Computed values

Crystal & Space group & Method & Result \\
\hline
Ba$_{2}$Ti$_{3}$O$_{8}$ (barium titanium oxide) & C2/m & DFT (r2SCAN) & per-atom electron population of the occupied Ba(5p) states 5.9; barycentre of the filled part of the Ba 5p band referenced to the valence band edge E$_{v}$ -10.29 eV; per-atom electron population of the occupied Ti(3d) states 2.0; barycentre of the filled part of the Ti 3d band referenced to the valence band edge E$_{v}$ -2.92 eV; per-atom electron population of the occupied O(2p) states 5.0; barycentre of the filled part of the O 2p band referenced to the valence band edge E$_{v}$ -2.02 eV \\
Li$_{2}$As (lithium arsenide) & P$\bar{6}$2c & DFT (r2SCAN) & per-atom electron population of the occupied As(4s) states 1.7; E$_{F}$-referenced center of mass of the occupied As 4s partial DOS -10.38 eV; per-atom electron population of the occupied As(4p) states 4.4; E$_{F}$-referenced center of mass of the occupied As 4p partial DOS -2.37 eV \\
Fe$_{2}$(C$_{2}$O$_{4}$)(HPO$_{4}$)$_{2}$·2H$_{2}$O & P$\bar{1}$ & r2SCAN+U+rVV10 & per-atom electron population of the occupied Fe(3d) states 5.6; barycentre of the filled part of the Fe 3d band referenced to the valence band edge E$_{v}$ -5.51 eV; per-atom electron population of the occupied H(1s) states 0.4; barycentre of the filled part of the H 1s band referenced to the valence band edge E$_{v}$ -7.07 eV; per-atom electron population of the occupied C(2p) states 1.8; barycentre of the filled part of the C 2p band referenced to the valence band edge E$_{v}$ -6.29 eV \\
Sr$_{2}$Zn$_{2}$Si$_{3}$ (strontium zinc silicide) & Cmcm & DFT (r2SCAN) & per-atom electron population of the occupied Zn(3d) states 10; E$_{F}$-referenced center of mass of the occupied Zn 3d partial DOS -8.02 eV; per-atom electron population of the occupied Si(3p) states 3.7; E$_{F}$-referenced center of mass of the occupied Si 3p partial DOS -3.08 eV \\
Ti$_{5}$Si$_{2}$As$_{2}$ & Cmce & DFT (r2SCAN) & per-atom electron population of the occupied As(4p) states 3.8; E$_{F}$-referenced center of mass of the occupied As 4p partial DOS -3.87 eV \\
C8H10N2 & P21/c & r2SCAN+rVV10 & per-atom electron population of the occupied C(2p) states 2.9; barycentre of the filled part of the C 2p band referenced to the valence band edge E$_{v}$ -3.35 eV; per-atom electron population of the occupied H(1s) states 0.7; barycentre of the filled part of the H 1s band referenced to the valence band edge E$_{v}$ -3.58 eV; per-atom electron population of the occupied N(2p) states 3.5; barycentre of the filled part of the N 2p band referenced to the valence band edge E$_{v}$ -1.66 eV \\
ordered NaSn$_{0.5}$Ge$_{0.5}$P & P3m1 & r2SCAN+rVV10 & per-atom electron population of the occupied Sn(5s) states 1.5; barycentre of the filled part of the Sn 5s band referenced to the valence band edge E$_{v}$ -6.74 eV; per-atom electron population of the occupied Sn(5p) states 2.5; per-atom electron population of the occupied Ge(4s) states 1.6; barycentre of the filled part of the Ge 4s band referenced to the valence band edge E$_{v}$ -8.04 eV; per-atom electron population of the occupied Ge(4p) states 2.6 \\
CaZnTeO$_{5}$ & C2/c & DFT (r2SCAN) & per-atom electron population of the occupied O(2p) states 5.2; barycentre of the filled part of the O 2p band referenced to the valence band edge E$_{v}$ -2.40 eV \\
FrAgGeF$_{6}$ & P312 & DFT (r2SCAN) & per-atom electron population of the occupied Ag(4d) states 10; barycentre of the filled part of the Ag 4d band referenced to the valence band edge E$_{v}$ -0.50 eV; per-atom electron population of the occupied Ge(4s) states 0.5; barycentre of the filled part of the Ge 4s band referenced to the valence band edge E$_{v}$ -8.51 eV; per-atom electron population of the occupied Ge(4p) states 0.7; barycentre of the filled part of the Ge 4p band referenced to the valence band edge E$_{v}$ -5.71 eV \\
BaLaSi2 & Cmcm & DFT (r2SCAN) & per-atom electron population of the occupied Ba(5p) states 5.9; E$_{F}$-referenced center of mass of the occupied Ba 5p partial DOS -14.07 eV; per-atom electron population of the occupied La(5d) states 2.4; E$_{F}$-referenced center of mass of the occupied La 5d partial DOS -2.10 eV; per-atom electron population of the occupied La(4f) states 0.1; E$_{F}$-referenced center of mass of the occupied La 4f partial DOS -1.86 eV \\
Ba$_{3}$Sn$_{2}$N$_{2}$ (barium tin nitride) & P2$_{1}$/m & r2SCAN+rVV10 & per-atom electron population of the occupied N(2p) states 4.5; E$_{F}$-referenced center of mass of the occupied N 2p partial DOS -1.88 eV \\
ordered MnNiGe$_{0.25}$Si$_{0.75}$ & Pm & DFT (r2SCAN) & per-atom electron population of the occupied Mn(3d) states 5.8; E$_{F}$-referenced center of mass of the occupied Mn 3d partial DOS -2.79 eV; per-atom electron population of the occupied Ni(3d) states 8.9; E$_{F}$-referenced center of mass of the occupied Ni 3d partial DOS -2.61 eV; per-atom electron population of the occupied Ge(4s) states 1.5; E$_{F}$-referenced center of mass of the occupied Ge 4s partial DOS -9.92 eV \\
NiMnTe$_{3}$ (nickel manganese telluride) & R$\bar{3}$ & DFT (r2SCAN) & per-atom electron population of the occupied Te(5p) states 4.4; E$_{F}$-referenced center of mass of the occupied Te 5p partial DOS -3.30 eV \\
CrV$_{3}$(PO$_{4}$)$_{6}$ & R3 & r2SCAN+U & per-atom electron population of the occupied O(2p) states 4.9; barycentre of the filled part of the O 2p band referenced to the valence band edge E$_{v}$ -3.72 eV \\
Ca$_{2}$RhIr$_{3}$As$_{4}$ (calcium rhodium iridium arsenide) & P$\bar{4}$m2 & DFT (r2SCAN) & per-atom electron population of the occupied As(4p) states 3.7; E$_{F}$-referenced center of mass of the occupied As 4p partial DOS -4.82 eV \\
intermetallic Y$_{2}$AuZn$_{3}$Ga$_{4}$ & P$\bar{4}$m2 & DFT (r2SCAN) & per-atom electron population of the occupied Y(4d) states 2.3; E$_{F}$-referenced center of mass of the occupied Y 4d partial DOS -2.32 eV; per-atom electron population of the occupied Au(5d) states 9.5; E$_{F}$-referenced center of mass of the occupied Au 5d partial DOS -5.26 eV; per-atom electron population of the occupied Zn(3d) states 9.9; E$_{F}$-referenced center of mass of the occupied Zn 3d partial DOS -7.77 eV \\
Gd$_{2}$Nb$_{3}$Ge$_{4}$ (gadolinium niobium germanide) & Pnma & DFT (r2SCAN) & per-atom electron population of the occupied Ge(4s) states 1.3; E$_{F}$-referenced center of mass of the occupied Ge 4s partial DOS -8.89 eV; per-atom electron population of the occupied Ge(4p) states 2.8; E$_{F}$-referenced center of mass of the occupied Ge 4p partial DOS -2.86 eV \\
BaCuSi$_{2}$O$_{6}$ (Chinese purple) & I4/mmm & DFT (r2SCAN) & per-atom electron population of the occupied O(2p) states 5.2; barycentre of the filled part of the O 2p band referenced to the valence band edge E$_{v}$ -3.61 eV \\
intermetallic CuInGa$_{3}$ & P2$_{1}$/m & DFT (r2SCAN) & per-atom electron population of the occupied Ga(4s) states 1.2; E$_{F}$-referenced center of mass of the occupied Ga 4s partial DOS -5.98 eV; per-atom electron population of the occupied Ga(4p) states 2.0; E$_{F}$-referenced center of mass of the occupied Ga 4p partial DOS -4.19 eV \\
Zr$_{3}$RhS (zirconium rhodium sulfide) & Cmcm & DFT (r2SCAN) & per-atom electron population of the occupied Zr(4d) states 3.0; E$_{F}$-referenced center of mass of the occupied Zr 4d partial DOS -2.37 eV; per-atom electron population of the occupied Rh(4d) states 8.2; E$_{F}$-referenced center of mass of the occupied Rh 4d partial DOS -3.19 eV; per-atom electron population of the occupied S(3p) states 4.5; E$_{F}$-referenced center of mass of the occupied S 3p partial DOS -5.92 eV \\
KNaEuNbO5 & P4/nmm & DFT (r2SCAN) & per-atom electron population of the occupied K(3p) states 6.0; barycentre of the filled part of the K 3p band referenced to the valence band edge E$_{v}$ -12.93 eV; per-atom electron population of the occupied Eu(5d) states 1.1; barycentre of the filled part of the Eu 5d band referenced to the valence band edge E$_{v}$ -2.91 eV; per-atom electron population of the occupied Eu(4f) states 6.2; barycentre of the filled part of the Eu 4f band referenced to the valence band edge E$_{v}$ -0.74 eV \\
MgSb (magnesium antimonide) & Pbca & r2SCAN+rVV10 & per-atom electron population of the occupied Sb(5s) states 1.8; barycentre of the filled part of the Sb 5s band referenced to the valence band edge E$_{v}$ -8.92 eV; per-atom electron population of the occupied Sb(5p) states 4.3; barycentre of the filled part of the Sb 5p band referenced to the valence band edge E$_{v}$ -2.10 eV \\
Sr5Pd2Zn5 & C2/m & DFT (r2SCAN) & per-atom electron population of the occupied Pd(4d) states 9.7; E$_{F}$-referenced center of mass of the occupied Pd 4d partial DOS -3.01 eV; per-atom electron population of the occupied Zn(3d) states 10; E$_{F}$-referenced center of mass of the occupied Zn 3d partial DOS -7.38 eV \\
C$_{7}$H$_{6}$FNS & P$\bar{1}$ & r2SCAN+rVV10 & per-atom electron population of the occupied S(3p) states 4.4; barycentre of the filled part of the S 3p band referenced to the valence band edge E$_{v}$ -1.47 eV; per-atom electron population of the occupied F(2p) states 5.3; barycentre of the filled part of the F 2p band referenced to the valence band edge E$_{v}$ -6.77 eV \\
NaCe$_{3}$S$_{6}$ (sodium cerium sulfide) & Cmc2$_{1}$ & DFT (r2SCAN) & per-atom electron population of the occupied Ce(5d) states 2.0; per-atom electron population of the occupied Ce(4f) states 1.0; barycentre of the filled part of the Ce 4f band referenced to the valence band edge E$_{v}$ -1.12 eV; per-atom electron population of the occupied S(3p) states 4.6; barycentre of the filled part of the S 3p band referenced to the valence band edge E$_{v}$ -2.37 eV \\
C13H14N2O4S2 & P21 & r2SCAN+rVV10 & per-atom electron population of the occupied C(2p) states 2.9; barycentre of the filled part of the C 2p band referenced to the valence band edge E$_{v}$ -4.07 eV; per-atom electron population of the occupied H(1s) states 0.6; barycentre of the filled part of the H 1s band referenced to the valence band edge E$_{v}$ -5.55 eV; per-atom electron population of the occupied O(2p) states 4.8; barycentre of the filled part of the O 2p band referenced to the valence band edge E$_{v}$ -3.03 eV \\
Zr$_{6}$CuSe$_{2}$ (zirconium copper selenide) & P$\bar{6}$2m & DFT (r2SCAN) & per-atom electron population of the occupied Zr(4d) states 3.2; E$_{F}$-referenced center of mass of the occupied Zr 4d partial DOS -1.79 eV; per-atom electron population of the occupied Cu(3d) states 9.5; E$_{F}$-referenced center of mass of the occupied Cu 3d partial DOS -3.77 eV; per-atom electron population of the occupied Se(4p) states 4.4; E$_{F}$-referenced center of mass of the occupied Se 4p partial DOS -5.61 eV \\
C15 NpOs$_{2}$ & - & DFT (r2SCAN) & per-atom electron population of the occupied Np(6d) states 2.6; E$_{F}$-referenced center of mass of the occupied Np 6d partial DOS -3.12 eV; per-atom electron population of the occupied Np(5f) states 4.0; E$_{F}$-referenced center of mass of the occupied Np 5f partial DOS -0.99 eV; per-atom electron population of the occupied Os(5d) states 6.8; E$_{F}$-referenced center of mass of the occupied Os 5d partial DOS -3.07 eV \\
CsNdNb$_{2}$O$_{7}$ (cesium neodymium niobium oxide) & Pmc2$_{1}$ & DFT (r2SCAN) & per-atom electron population of the occupied O(2p) states 4.9; barycentre of the filled part of the O 2p band referenced to the valence band edge E$_{v}$ -1.94 eV \\
intermetallic Li$_{2}$Pd$_{3}$Ag$_{4}$ & C2/m & DFT (r2SCAN) & per-atom electron population of the occupied Pd(4d) states 9.6; E$_{F}$-referenced center of mass of the occupied Pd 4d partial DOS -2.20 eV; per-atom electron population of the occupied Ag(4d) states 9.9; E$_{F}$-referenced center of mass of the occupied Ag 4d partial DOS -4.63 eV \\
Ba$_{2}$SbO$_{2}$Se$_{2}$ & I4/mmm & DFT (r2SCAN) & per-atom electron population of the occupied O(2p) states 5.1; E$_{F}$-referenced center of mass of the occupied O 2p partial DOS -3.62 eV; per-atom electron population of the occupied Se(4p) states 5.0; E$_{F}$-referenced center of mass of the occupied Se 4p partial DOS -2.04 eV \\
NaYMgCl$_{6}$ (sodium yttrium magnesium chloride) & P$\bar{3}$1c & r2SCAN+rVV10 & per-atom electron population of the occupied Y(4d) states 1.6; per-atom electron population of the occupied Cl(3p) states 5.6; barycentre of the filled part of the Cl 3p band referenced to the valence band edge E$_{v}$ -1.29 eV \\